DFT results

According to r²SCAN, a V_Si× center in CoIrGeSi (No. 4) (32-atom supercell, referenced to the pure elements) (remark: doubtful: it includes the strain energy of another functional's geometry) has an energy of formation of 0.48 eV.
According to PBE, the (100) face of Cu6Ni (No. 12) (8.4 Å thick film) has a ⟨dNN⟩ of 2.493 angstrom, a film thickness measured between the outermost atomic centers of 7.568 angstrom and a minimum interatomic distance of 2.460 angstrom.
According to PBEsol, an Al_In center in fluorite-type In2Pt (1-in-16 replacement) has a mean density of states in a window of roughly ±0.4 eV centred on EF of 0.416 states/eV per atom.
According to PBE, the (10-10) face of SnSi5C6 (No. 157) (14.3 Å thick film) has an ionization energy of 5.86 eV.
According to PBE, ZnCd2MgS4 (No. 38) has a direction-averaged hole mass mh (harmonic mean) of 0.533 m_0, a Voigt–Reuss–Hill shear modulus of 15.39 GPa, a Young's modulus E in the Hill approximation of 42.05 GPa, a frequency of the highest optical mode at Γ in the computed cell of 352.4 cm-1, a Voigt-Reuss-Hill Poisson ratio ν_VRH of 0.367 and a polycrystalline longitudinal sound velocity of 4.450 km/s.
According to PBE+D3(BJ), a V_P× center in AsPS3 (No. 14) (40 atoms/cell) has a calculated maximum bandgap in the neighbourhood of the Fermi energy of 0.985 eV and a calculated energy gap between occupied and unoccupied states of 0.161 eV.
According to PBEsol, the (100) face of ordered MgS0.8Te0.2 (No. 119) (4.1 Å thick film) has an ionization energy of 4.48 eV.
According to r²SCAN+rVV10, 1T-IrTe2 has a mean density of states in a window of roughly ±0.4 eV centred on EF of 0.502 states/eV per atom.
According to PBEsol, a Ga_P× center (site 1 of 2) in ordered GaP0.5As0.5 (No. 160) (32 atoms/cell) (remark: doubtful) has a total spin moment ms of the cell of 0.109 μB and a maximum spin magnetic moment on a single atom of 0.014 μB.
According to r²SCAN, N substituting for O in alpha-PbO2-type GeO2 (Pbcn) (1 in 16) has a total spin moment ms of the cell of 0.999 μB.
At the r²SCAN level, Li2PdO2 (Immm) shows a calculated maximum bandgap in the neighbourhood of the Fermi energy of 1.615 eV and a calculated energy gap between occupied and unoccupied states of 1.615 eV.
According to r²SCAN, NiCoSi2 (No. 26) has a formation energy from the elements of -0.46 eV/atom.
According to LDA, the (110) face of β-AlLi (4.5 Å thick film) has an electron work function of 3.82 eV.
At the MACE-MPA-0 (machine-learned potential) level, a V_Al× center in AlGaNAs (No. 160) (28-atom supercell, referenced to the pure elements) shows an energy of formation of 2.48 eV.
According to r²SCAN, the (110) face of ordered Sc0.5Al0.5N (No. 123) (8.7 Å thick film) (remark: doubtful: it includes the strain energy of another functional's geometry) has a γ_surf of 1.13 J m-2.
At the r²SCAN level, the (010) face of ordered PbS0.6Se0.4 (No. 71) (12.2 Å thick film) shows a ⟨dNN⟩ of 2.773 angstrom, a film thickness measured between the outermost atomic centers of 9.168 angstrom and a minimum interatomic distance of 2.712 angstrom.